First-principles data

HSE06 hybrid DFT run on BeCu2Br2Cl2 [Fmm2] (remark: doubtful: it includes the strain energy of another functional's geometry) finished: energy relative to the composition-weighted average of BeCu2Cl4 and BeCu2Br4 in their I-42m forms = 2.201 meV atom⁻¹